ωB97X-D3(BJ) run on gas-phase protolysis Ir(MeCp)(chd) + HBr → Ir(chd)Br + MeCpH, MeCpH: 1-methylcyclopentadiene, chd: 1,3-cyclohexadiene finished: Ir-C distance (reacting bond in the first reactant) = 2.18 Å, Ir-C Mayer bond order (reacting bond in the first reactant) = 2.12, Hirshfeld charge on the Ir in the first reactant = 0.15 e, H-Br distance (reacting bond in the second reactant) = 1.42 Å, H-Br Mayer bond order (reacting bond in the second reactant) = 0.99